Computed values

[PBEsol + Landauer transport] interstitial C at an asymmetric Σ33 GB in bcc Mo, 33.6° (-2 -13 5)/(-3 -3 2), site ranked 8 of 76 by stability with a machine-learned interatomic potential (1 = most stable), 0.72 solute atoms/nm² (remark: the same calculation in r2SCAN missed its lab check on pure metals' clean boundaries): specific resistance added to the clean boundary's = 0.001 fΩ m², specific resistance = 0.814 fΩ m², mean electron reflection probability (incident from the (-2 -13 5) grain) = 50.9 %, mean electron reflection probability (incident from the (-3 -3 2) grain) = 50.1 %, Landauer conductance per area = 0.6206 ×10¹⁵ S/m²
[G₀W₀@r2SCAN + r2SCAN relaxation energies] α-Al2O3 (R-3c), B on Al's site (remark: a charge may not be stable; the host's gap may be too narrow; not converged with the cell's size; not checked against measurements): transition level above valence band (0/-1) = 7.99 eV, transition level above valence band (-1/-2) = 7.82 eV
[HSE06 (partly with r2SCAN force constants) + T-matrix and Boltzmann transport] 4H-SiC, tin replacing silicon, 4H polytype, hexagonal Si site, neutral charge state, orientationally averaged (remark: the same calculation in r2SCAN missed its lab check; rough, as it's largely extrapolated to long waves; from a small supercell, whose images affect the defect strongly): lattice thermal conductivity at 300 K (1e21 defects/cm³) = 61.0 W/(m K)
[hybrid DFT (HSE06)] ZrO2:Al (Pca2₁, 6.25% cation-site substitution, 1.56% of O sites vacant for charge balance), no applied stress, one SQS realization with cell contents Zr30Al2O63 (remark: not checked against measurements): Hill bulk modulus = 192 GPa, Hill shear modulus = 85 GPa
[RPBE//rev-vdW-DF2] reaction Ru(chd)(CO)* → Ru(CO)* + chd* on Al-terminated RuAl(100), chd: 1,3-cyclohexadiene (remark: only an estimate, as no saddle converged): activation barrier from the adsorbed reactant = 1.55 eV
[r2SCAN ΔSCF on r2SCAN+rVV10 geometries] dehydrated amorphous SiO2 with strained, exposed Si sites and 1.4 free OH/nm², Cl atom (in Cl3Si; bonded to Si; accepting an H bond from O; one of 3 alike) of reacted SiCl4 (split into Cl3Si (on O) and Cl (on Si)), areal coverage of 0.69 per square nanometer (remark: not checked against measurements; one small patch, and a learned potential made the glass; the surface is metastable, as it has a lower form; other products may be lower): core-level Cl 2p3/2 binding-energy shift (relative to Cl bonded to Si in gaseous SiCl4) = -0.56 eV, initial-state part of the Cl 2p3/2 shift (relative to Cl bonded to Si in gaseous SiCl4) = 0.11 eV, final-state (screening) part of the Cl 2p3/2 shift (relative to Cl bonded to Si in gaseous SiCl4) = -0.67 eV
[r2SCAN molecular dynamics] bare W(100), one impact of a neutral 25 eV He atom, incident along the normal, on a line that passes 1.46 Å from W at the top and 1.59 Å from W at the top, slab at 0 K, at the moment of the greatest force on the projectile (remark: one trajectory, not a mean): force on the projectile = 69.8 eV/Å, distance from the projectile to the nearest W atom = 1.07 Å, depth of the projectile (below the host's highest atom, negative above it) = 3.88 Å, kinetic energy of the projectile = 0.75 eV
[TASK on r2SCAN geometries] F-43m SiGe containing 3.7×10²⁰ cm⁻³ of Tl_Ge defects (1.56% of Ge sites), chemically ordered alloy, periodic neutral impurities, r2SCAN lattice of the undoped host, spin-orbit coupling neglected (remark: the same calculation in HSE06 missed its lab check): theoretical change in the band gap on doping (between the host-like band edges) = -0.117 eV
[ωB97M-V//ωB97X-D3(BJ)] the gas-phase dissociative ionization e⁻ + Si(OMe)3(OEt) → Si(OMe)2(OEt) + OCH3⁺ (rearranged) + 2 e⁻ (remark: not checked against measurements): thermochemical threshold energy at 0 K = 12.54 eV
[optB88-vdW//rev-vdW-DF2] Rh2Si(012) surface (Pnma), outer planes as cut: Si/Rh/Rh/Rh2 at depths of 0.0/0.2/0.3/0.9 Å, axes: 5.5 × 3.9 × 7.4 Å (remark: not checked against measurements): work function = 5.01 eV
[LC-ωPBE-D3(BJ)/SMD//B3LYP-D4] bond-cleaving attack of HF, accompanied by H3PO4, on the Si–N bond of the Si3N4 cluster model Si(NH2)3-NHSiH3 in water, associative mechanism, 3 additional explicit waters, preformed etchant complex at 1 mol/L (remark: this method missed its lab check; the change with temperature is unreliable; probably overstates the barrier, as another protonated group would leave first; ωB97M-V's Si-N barriers are far below those from measured etch rates): log10 of the Eyring rate per bond in s⁻¹ (80 °C, 1 mol/L of preassociated etchant) = -1.9, log10 of the Eyring rate per bond in s⁻¹ (160 °C, 1 mol/L of preassociated etchant) = 1.0
[PBEsol on HSE06 geometries] diamond cubic Si, hydrogen interstitial neighboring the oxygen interstitial, charge 0, spin 1/2, about Cs symmetry, nucleus: Si with 4 Si at 2.35 to 2.36 Å, 3.51 Å from the atom with the most spin, mean of 2 alike (remark: this charge is never the stable one; probably depends on the cell's size; the isotropic part lacks core polarization): isotropic ²⁹Si hyperfine coupling a = -18.5 MHz, axial ²⁹Si hyperfine coupling b (A∥ = a + 2b) = 0.52 MHz
[DFT (r2SCAN)] Ru (P63/mmc), jump of one solute Cu atom into a neighboring Ru vacancy, 2.64 Å jump with fractional vector 0.33, 0.67, 0.5 (remark: not checked against measurements): energy barrier = 1.26 eV
[r2SCAN on r2SCAN+rVV10 geometries] amorphous HfO2 with 6.7 OH per nm², surface Hf atom (bonded to 6 O, and to N of the adsorbate; 3.2 Å below the adsorbate-free surface's top heavy atom) beside intact adsorbed NEt3, coverage 0.84 per nm² (remark: one small patch, and a learned potential made the glass): Bader charge of Hf (ground state) = 2.61 e, Bader charge of Hf (with the core hole, counting its charge) = 2.74 e
[DFT (r2SCAN)] zinc-blende InP (F-43m), silicon replacing indium neighboring the indium vacancy, charge -2, Cs symmetry, local vibrational mode: the 6th highest of 6 found about its light atoms, in a phonon gap (remark: further local modes may be missing): share of the mode's kinetic energy (on the defect's Si) = 0.27, share of the mode's kinetic energy (on a P 2.34 Å from the defect's Si, the higher in share of 2 such) = 0.21, share of the mode's kinetic energy (on a P 2.34 Å from the defect's Si, the lower in share of 2 such) = 0.16, share of the mode's kinetic energy (on a P 2.33 Å from the defect's Si) = 0.03, share of the mode's kinetic energy (on a P 2.25 Å from the defect's Si) = 0.03, angle of the motion from a ⟨110⟩ direction (for the defect's Si) = 7 degrees
[PBEsol + Kubo-Greenwood] IrAl (Pm-3m), antisite disorder, long-range order parameter 0.91, where 1 is ordered and 0 random, atoms at rest, averaged over directions (remark: not checked against measurements; over 15% unsure, as the sampled cells differ; spin-orbit coupling, which is left out, would probably raise it; a cell changed shape, which a film might not allow): residual resistivity = 175 μΩ cm
[PBE0-D3(BJ)//ωB97X-D3(BJ)] the gas-phase dissociative electron attachment e⁻ + HfMeCl → HfMe + Cl⁻ (remark: not checked against measurements): thermochemical threshold energy at 0 K = 1.68 eV
[DD-PBE0 on HSE06 geometries] β-Si3N4, arsenic replacing silicon, charge 0, spin 1/2, about Cs symmetry, nucleus: N with 2 Si at 1.75 Å and 1 As at 1.85 Å, 1.85 Å from the atom with the most spin (remark: this charge is never the stable one): isotropic ¹⁴N hyperfine coupling a = 8.38 MHz, axial ¹⁴N hyperfine coupling b (A∥ = a + 2b) = 1.56 MHz, quadrupole coupling eQVzz/h of ¹⁴N = -3.35 MHz, net spin on the atom (in its Voronoi cell) = 0.027 electrons
[ωB97X-D3(BJ)] gaseous Se(SMe)2, name: bis(methanethiolato)selenium: Se-S distance (center to ligand) = 2.171 Å, S-Se-S angle = 102 degrees
[r2SCAN+rVV10] (010)-oriented surface of P21/c monoclinic Hf0.5Zr0.5O2, bare, lowest termination found (remark: not checked against measurements): surface energy = 1.71 J/m²
[LAK on r2SCAN geometries] amorphous In-Ga-Zn-O (In:Ga:Zn = 1:2:1), Zn atom (bonded to 4 O at 1.92 to 2.08 Å), quenched structure 4, no defects (remark: such values missed their lab check; a learned potential made the glass): quadrupole coupling C_Q of ⁶⁷Zn = -16.0 MHz
[DFT (r2SCAN)] amorphous In-Ga-Zn oxide (In:Ga:Zn = 5:1:6), O atom (neighbours Zn at 1.98 Å (which has 5 O), In at 2.19 Å (4 O), In at 2.23 Å (6 O), In at 2.29 Å (5 O); 3.08 Å from the defect) at an O vacancy (charge +1; the missing O was bonded to 2 In and 2 Zn; nearest metals Zn at 2.0 Å, In at 2.0 Å, In at 2.1 Å, Zn at 2.2 Å and Zn at 3.1 Å) (remark: a learned potential made the glass; it may ionize in a larger cell; this form is never the stable one in HSE06): net s spin on the atom (in its PAW sphere) = 0.007 electrons, net p spin on the atom (in its PAW sphere) = 0.065 electrons
[DFT (r2SCAN)] amorphous In-Ga-Zn oxide (In:Ga:Zn = 1:3:6), H atom (neighbours Zn at 1.59 Å (which has 3 O), Zn at 1.73 Å (4 O), Ga at 2.13 Å (3 O); nearest O at 2.43 and 2.59 Å) at an O vacancy holding one H (charge 0; as H on metal; the missing O was bonded to 1 Ga and 2 Zn; nearest metals Ga at 1.7 Å, Zn at 1.8 Å, Zn at 2.2 Å, Zn at 2.6 Å and Ga at 3.2 Å) (remark: not checked against measurements; a learned potential made the glass; this form is never the stable one in HSE06): isotropic ¹H hyperfine coupling = 216 MHz, principal ¹H hyperfine value (smallest in size) = 212 MHz, principal ¹H hyperfine value (middle in size) = 214 MHz, principal ¹H hyperfine value (largest in size) = 222 MHz
[ωB97M-V/SMD//B3LYP-D4 with 12 explicit outer waters plus a DLPNO-CCSD(T) correction found without them] the aqueous equilibrium [TeCl3(OH)(H2O)] + Cl⁻ + H⁺ ⇌ [TeCl4(H2O)2] (remark: not checked against measurements, and ωB97M-V/SMD's mean absolute error on binding constants is 1.8 log units): log10 of the equilibrium constant at 25 °C = -8.7